Computed values

Compound & Symmetry & System & Theory & Remark & ΔE$_f$ [eV/atom] & lab value \\
\hline
Cs$_3$BAs$_2$ & C2/c, monoclinic & - & PET-OMat-S (machine-learned potential) & - & -0.37 & - \\
Ca$_3$Ag$_2$Zn & Cmmm, orthorhombic & - & DFT (PBEsol) & - & -0.25 & - \\
BaLaPd$_2$Ga$_2$ & P$\bar{3}$m1, trigonal & - & r2SCAN meta-GGA & doubtful: it includes the strain energy of another functional's geometry & -0.74 & - \\
Cs4SnPb3Br12 & I4/m & - & DFT (PBEsol) & - & -1.40 & - \\
Na$_3$Sr$_3$As$_2$Sb & P$\bar{6}$2m, hexagonal & - & DFT (PBEsol) & - & -0.85 & - \\
RbKZn2P2 & P-3m1 & - & MACE-MPA-0+D3(BJ) (machine-learned potential) & - & -0.42 & - \\
Hf$_5$TaAg$_2$ & P$\bar{4}$m2, tetragonal & - & r2SCAN meta-GGA & - & 0.10 & - \\
Zr$_3$Co$_2$PtAl$_3$ & P$\bar{6}$2m, hexagonal & - & HSE06 hybrid DFT & doubtful: it includes the strain energy of another functional's geometry & -0.65 & - \\
La$_2$GaTe & Cmcm, orthorhombic & - & HSE06 hybrid DFT & doubtful: it includes the strain energy of another functional's geometry & -1.26 & - \\
Cs8AgAuBr6 & Immm & - & r2SCAN meta-GGA & - & -1.60 & - \\
BaSiF$_6$ (barium hexafluorosilicate) & Fm$\bar{3}$m, cubic & - & DFT (PBEsol) & - & -3.53 & BaSiF6 (R-3m): formation enthalpy = -2894 kJ/mol (298 K) \\
CaCdI4 & C2/m & sheet, 1 layer & r²SCAN+D3(BJ) & - & -1.46 & - \\
Ba2Hf2ZrO8 & C2/m & - & DFT-LDA & doubtful: it includes the strain energy of another functional's geometry & -3.62 & - \\
Sr$_4$TiCoO$_8$ & Cmmm, orthorhombic & - & DFT (PBEsol) & - & -2.69 & - \\
Ba$_2$Cu$_2$O$_3$ & C2/m, monoclinic & - & r²SCAN+D4 & - & -1.84 & - \\
Pt$_2$NiAg & P4/mmm, tetragonal & - & DFT (PBEsol) & - & -0.02 & - \\